First-principles data

[hybrid DFT (HSE06)] PdAg (Fddd): volume = 16.2 Å³ per atom